DFT results

According to SCAN+rVV10, MgGeP₂O₈ [C2/m, #12] has a computed smallest direct gap of 4.306 eV.